Simulation summary

ZrNbGaC (P63mc) by DFT (LDA) → cell volume per atom 15 Å³ per atom
GaAl2P3 (C2221) by PBEsol+D3(BJ) → cell volume per atom 20 Å³ per atom
Al1 B1 N2 (Pmn2₁) by DFT-r2SCAN → cell volume per atom 8 Å³ per atom
Fe1 Nb2 Zn3 (R-3m) by MACE-MPA-0 (machine-learned potential) → cell volume per atom 15 Å³ per atom
As1 Ba2 I1 (R-3m) by DFT-PBEsol → cell volume per atom 40 Å³ per atom
CaMg5P4 (P-3m1) by r²SCAN+SOC → cell volume per atom 20 Å³ per atom
Al2 Se4 Te1 (I4/m), under an applied pressure of 1.5 GPa by DFT-r2SCAN → cell volume per atom 25 Å³ per atom
Mg2 Pd2 Sc1 (P-3m1) by DFT-PBEsol → cell volume per atom 19 Å³ per atom
Ge2 Si1 Sn1 (P3m1), uniaxial strain ε = +4.5% along [1-100] by DFT (LDA) → cell volume per atom 24 Å³ per atom
Ag3 Ba1 Ge1 (I4mm) by DFT-PBEsol → cell volume per atom 23 Å³ per atom
Cu1 Pd1 Si2 (P4/mmm) by DFT-PBEsol → cell volume per atom 13 Å³ per atom
Al6 Cu2 Pt3 Rh1 (I4mm) by vdW-DF2 → cell volume per atom 15 Å³ per atom
In1 O4 Sc1 Sr1 (Cmc2₁) by SevenNet-l3i5 (machine-learned potential) → cell volume per atom 13 Å³ per atom
Cu1 In1 Zn1 Zr1 (F-43m) by HSE03 → cell volume per atom 17 Å³ per atom
Ge1 Hf1 O8 Zr2 (I-4) by DFT-r2SCAN → cell volume per atom 11 Å³ per atom
Co1 Fe2 Mn1 (R-3m) by DFT-r2SCAN → cell volume per atom 12 Å³ per atom